Q: What does revPBE+D3 give for an ultrathin sheet of trigonal ordered GaSe0.5S0.5 (P3m1) (3-layer slab) (remark: doubtful)?
A: The ionisation energy is 5.7 eV.